otherwise clean silicon(001)-2×1 with one germanium atom in the nearest like top site not bonded to the site, reaction PH2* → PH* + H* (decomposition of an adsorbed fragment; the group's H moves to a surface Si atom that is two bonds from its site, and its P atom bonds to a surface Ge atom that is two bonds from its site) at the two atoms of one dimer (Si-PH2 and Si-H), surface supercell of 2.36 nm² by r2SCAN+rVV10 (remark: this method missed its lab check on barriers; a bare dimer is flat rather than buckled in some state; a spin crossing wasn't calculated) => activation energy Ea 0.86 eV
a-SiO2 with 4.1 Si-CH3 groups/nm², etch step (*O)2Si(CH3)2 + HF(g) + NH3(g) → (*O)2SiF(CH3) + CH4(g) + NH3(g) (HF replacing CH3, with NH3 as the proton's relay), 1.45 nm² slab cell, reaction at the Si with starting bonds of 1.64 and 1.65 Å to O and 1.84 and 1.85 Å to C, of which the 1.84 Å one is cleaved by HSE06-D3(BJ)//r2SCAN+rVV10 with a CCSD(T) cluster correction (remark: r2SCAN+rVV10 missed its lab check on barriers; a higher saddle may lie on the way; may include the release of crowding strain; one patch of a glass that a learned potential made; one site of one small amorphous model) => Ea (from the adsorbed state) 1.62 eV, transition-state energy minus the sum of the isolated reactant energies 0.66 eV, Ea,rev (from adsorbed products) 3.01 eV
bare copper(111), reaction Ru(chd)(CO)3 → Ru(CO)3* + chd* (Ru(chd)(CO)3 = tricarbonyl(1,3-cyclohexadiene)ruthenium), supercell area of 0.88 nm² by rev-vdW-DF2//r2SCAN+rVV10 (remark: r2SCAN+rVV10 missed its lab check on barriers; a lower path may exist; a lower, reacted state exists; crowded by its periodic images) => activation barrier relative to the adsorbed state 0.09 eV
OH-terminated amorphous TiO2 (4.1 OH nm⁻²), reaction O-H* + Hf(MeCp)2Me(OMe) → O-Hf(MeCp)2Me* + MeOH (Hf(MeCp)2Me(OMe) = methoxo(methyl)bis(methylcyclopentadienyl)hafnium), supercell area of 1.46 nm² by optB88-vdW//r2SCAN+rVV10 (remark: r2SCAN+rVV10 missed its lab check on barriers; one patch of a glass that a learned potential made) => activation barrier relative to the adsorbed state 0.44 eV, transition-state level, with the zero of energy at the separated reactants -1.24 eV
amorphous HfO2 with 6.7 OH per nm², reaction C2H5O* + H* → EtOH at a full inhibitor layer of ethanol (bound by EtOH + OH* → C2H5O* + H2O; 5.9 per nm²), 1.19 nm² cell by HSE06-D3(BJ)//r2SCAN+rVV10 (remark: r2SCAN+rVV10 missed its lab check on layers' densities and losses; one patch of a glass that a learned potential made) => reaction barrier 0.57 eV, reaction energy before product desorption 0.21 eV, ΔEr (gaseous product desorbed) 1.08 eV, desorption energy of the gaseous by-product 0.86 eV
H/Si(111) at a coverage of one H on each first-layer Si, reaction Si-H* + BCl3 → Si-BCl2* + HCl (ligand exchange on a hydrogen-ended surface), simulation cell of area 1.15 nm² by rev-vdW-DF2//r2SCAN+rVV10 (remark: not checked against measurements) => activation energy Ea measured from the adsorbed state 1.46 eV, energy of the activated complex with the isolated reactants taken as zero 1.19 eV, activation barrier for the reverse reaction, starting from the adsorbed products 0.80 eV, overall barrier Eb (biggest climb from any state to a downstream state, up to and including desorption) 1.46 eV
(0001) surface of β-Si3N4 covered with 6.0 F/nm² and 6.0 NH/nm², ligand transfer F* + Al(CH3)3 → CH3* + AlF(CH3)2, which hands CH3 to a top Si atom (originally bonded to 3 N and 1 F), cell area 1.50 nm² by ωB97M-V//r2SCAN+rVV10 (remark: r2SCAN+rVV10 missed its lab check on barriers; a higher saddle may lie on the way) => Ea from the adsorbed state 1.49 eV, relative energy of the transition state, with the separated reactants as zero 0.75 eV, reverse activation barrier relative to the adsorbed products 1.73 eV, largest cumulative energy rise from any state to a later one on the reaction and desorption pathway 1.49 eV
bare TiN(100), reaction CF3C2H4SH → C3H4F3S* + H* (by S-H scission, with the H going to the surface's N), 1.16 nm² cell by rev-vdW-DF2//r2SCAN+rVV10 (remark: r2SCAN+rVV10 missed its lab check on barriers) => activation barrier relative to the adsorbed state 0.20 eV, transition-state level, with the zero of energy at the separated reactants -0.62 eV
amorphous Si:H at 10 at.% H concentration (cell composition H12Si108), reaction Si-Si + NH3 → Si-NH2 + H-Si of one molecule with one Si-Si bond, scission of a representative 2.36 Å Si–Si bond, attacked end attached to 4 Si, leaving end to 4 Si at 88°, 102° and 111° relative to the scissile bond by PBE0-D3(BJ) on r2SCAN+rVV10 geometries (remark: barely checked against measurements; a learned potential made the glass; other bonds change too; probably about 0.2 eV too low, to judge by coupled cluster on molecules; includes the molecule's move from another atom, where it may react more easily; a higher saddle may lie on the way) => reaction barrier measured from the molecule's most stable state beside the bond 2.16 eV
OH-terminated amorphous Al2O3 (7.2 OH nm⁻²), reaction MoCl5 → MoCl4* + Cl* at a full inhibitor layer of hexanethiol (bound by HexSH + OH* → C6H13S* + H2O; 4.5 per nm²), supercell area of 1.11 nm² by HSE06-D3(BJ)//r2SCAN+rVV10 (remark: not checked against measurements; a higher saddle may lie on the way; a surface atom is drawn up, over an unknown barrier; an unconfirmed saddle; its electronic state is in doubt; one patch of a glass that a learned potential made; the slab has a lower form) => activation barrier relative to the adsorbed state 1.54 eV
bare ruthenium(0001), reaction OctSH → C8H17S* + H* (by C-H scission; OctSH = 1-octanethiol), supercell area of 1.57 nm² by rev-vdW-DF2//r2SCAN+rVV10 (remark: r2SCAN+rVV10 missed its lab check on barriers; crowded by its periodic images) => activation barrier relative to the adsorbed state 0.71 eV
otherwise clean Ge(001)-2×1, strained by −1.5% in its plane, reaction Cl* + H* → HCl(g) (recombinative desorption) at the two atoms of one dimer (Ge-Cl and Ge-H), 2.48 nm² cell by r2SCAN+rVV10 (remark: this method missed its lab check on barriers) => activation energy Ea 1.64 eV, Ea,rev (from adsorbed products) 0.03 eV, max(Ej − Ei) over all states i and later states j of the reaction path, including the desorbed state 1.93 eV
H/Si(001)-(2×1) with one subsurface C atom under the active site, reaction PH3(g) + H* → PH2* + H2(g) (exchange with a surface group; the two bonds swap partners) at a surface Si atom, surface supercell of 2.36 nm² by ωB97M-V//r2SCAN+rVV10 (remark: not checked against measurements) => Ea from the adsorbed state 2.43 eV, ΔE‡ measured from the infinitely separated reactants 2.16 eV, Ea,rev (from adsorbed products) 2.39 eV, max(Ej − Ei) over all states i and later states j of the reaction path, including the desorbed state 2.43 eV